Simulation summary

1. Al(CH2CHCH2)(CH3)2 adsorbed on Al/Ni-terminated NiAl(110): rev-vdW-DF2 d(Al_ads–Ni_surf), shortest 2.65 Å, minimum Al-Al bond length between adsorbate and surface 2.70 Å, d(C_ads–Ni_surf), shortest 2.10 Å, d(C_ads–Al_surf), shortest 2.22 Å, maximum C-C bond length within the adsorbate 1.49 Å, r_max(Al–C), adsorbate-internal bonds 2.29 Å
2. AlMe3 adsorbed on bare NiSi(010), in the setting Pnma, whose b is the shortest axis, coverage 0.89 per nm², intact: r²SCAN+rVV10 (remark: the thin slab distorts; the surface is metastable, as it has a lower form; at best metastable, as a reacted form is lower in r2SCAN+rVV10) length of the shortest adsorbate-to-surface Al-Ni bond 2.40 Å, length of the shortest adsorbate-to-surface C-Ni bond 2.15 Å, largest adsorption-induced change in Al-C bond length 0.188 Å, largest adsorption-induced change in C-H bond length 0.013 Å
3. AlMe3 adsorbed on bare Ni(100), molecularly adsorbed at 1.04 per nm²: rev-vdW-DF2 (remark: at best metastable, as a reacted form is lower in r2SCAN+rVV10) length of the shortest adsorbate-to-surface Al-Ni bond 2.33 Å